Computed values

Q: What does transition-state theory on r2SCAN+rVV10 give for the reaction Si-O + NH3 → Si-NH2 + H-O of one molecule with one Si-O bond in Al2SiO5 with an amorphous structure (at a representative 1.66 Å Si–O bond, with the attacked Si coordinated by 4 O, and the leaving O by 1 Si and 2 Al at 106° and 116° to that bond) (remark: not checked against measurements; a learned potential made the glass; other bonds change too; the search is unsure in glasses with a metal; the attacked bond doesn't fully break; no tunnelling or back reaction)?
A: The log10(r/s⁻¹) for the per-bond rate r at 400 °C and an equilibrium gas pressure of 1 bar is -11.0 and the log10(r/s⁻¹) for the per-bond rate r at 900 °C and an equilibrium gas pressure of 1 bar is -4.2.

Q: What does r2SCAN on r2SCAN+rVV10 geometries give for a surface Si atom (bonded to 3 Si, and to W of the adsorbate; 0.3 Å below the adsorbate-free surface's top heavy atom) beside reacted WOCl4 (split into Cl2OW (on Si) and 2 × Cl (on Si)) on clean Si(100)-p(2×2) with buckled dimers (coverage 0.85 × 10¹⁴ cm⁻²) (remark: other products may be lower)?
A: The initial-state Bader charge of Si (no core hole) is 0.24 e and the net Bader charge of the core-ionized silicon atom, core-hole charge included is -1.02 e.

Q: What does r2SCAN+rVV10 give for a neutral Mg atom on Ga's site in clean GaN(000-1)-(2×2) with Ga adatoms (1.05 nm² surface cell) (remark: this method missed its lab check; may include the trapping of the dopant's carrier; the polar slab has an unscreened field)?
A: The segregation energy from the sixth atomic layer to an adatom's place (negative if favourable) is -2.36 eV, the segregation energy from the sixth atomic layer to the second atomic layer, negative if favourable is -1.54 eV and the segregation energy from the sixth to the fourth atomic layer, negative if favourable is -0.27 eV.

Q: What does GGA-PBEsol give for polar Pca2₁ Hf0.5Zr0.5O2 containing Gd on 6.25% of cation sites together with compensating O-site vacancies on 1.56% of O sites ((111) layer strained biaxially by +1%, random alloy modelled by a single Hf15Zr15Gd2O63 SQS, no domain walls, long axis as 1 and polarization direction as 3, fluorite taken as the nonpolar reference) (remark: not checked against measurements)?
A: The piezoelectric modulus e33 is -1.25 C m⁻², the piezoelectric modulus e31 is -1.57 C m⁻², the piezoelectric modulus e32 is -1.58 C m⁻², the piezoelectric modulus e15 is -0.25 C m⁻² and the piezoelectric modulus e24 is 0.71 C m⁻².

Q: What does ωB97M-V without VV10//ωB97X-D3(BJ) give for gaseous IrCl3 (name: iridium trichloride)?
A: The electric dipole moment is 1.00 D.

Task: estimate the HSE06 band edges on the r2SCAN+rVV10 line-up result for a shorted capacitor of wurtzite AlN (0001) between Ag(111) electrodes (8 cation planes thick, fcc Ag strained to fit the film, abrupt single-domain model) (remark: this method missed its lab check; the electrode is strained by up to 5.3%; an electrode reconstructed).
Answer: Φn (P pointing away from the interface) 3.93 eV, Schottky barrier for electrons ΦBn (P toward the contact) 2.65 eV, Φp (P pointing away from the interface) 1.71 eV and p-type SBH (polarization into the interface) 2.99 eV

Q: What does B3LYP-D4/C-PCM give for the aqueous cleavage of the Si-Si bond of Si(OSiH3)2(SiH3)-SiH3 (a cluster model of silicon under its native oxide) by water (direct reaction in pure water with 3 more waters included explicitly, no intermediate adduct) (remark: this method missed its lab check)?
A: The Gibbs free energy increase at 25 °C between the two points that define the ωB97M-V barrier is 108.5 kJ/mol.

Q: What does HSE give for the point defect Sc_Zr in zirconium silicate (I4_1/amd, No. 141) (remark: less sure for a partly filled d or f shell; the host's gap may be too narrow; not checked against measurements)?
A: The (1-/1+) defect level above the top of the valence band is 0.59 eV and the (1-/1+) defect level below the bottom of the conduction band is 5.86 eV.